Computed values

harmonic transition-state theory on RPBE//rev-vdW-DF2 run on Ir(CH2CHCH2)3(a) → Ir(CH2CHCH2)2(a) + CH2CHCH2(a) on Ir(111) precovered with 5.6 × 10¹⁴ CO/cm², slab area 1.61 × 10⁻¹⁴ cm² per cell (remark: the barrier may be too high, as the path starts above the reactants' lowest state; any barrier to entering the layer is left out; no saddle was found on the path; may be too fast, as any rise to the separated fragments isn't counted) finished: log10 of the reactive sticking probability at 300 °C, assuming no blocking by the layer = -18.1